First-principles data

Task: estimate the rSCAN result for LaSH (P-6m2).
Answer: volume 18.4 Å³/atom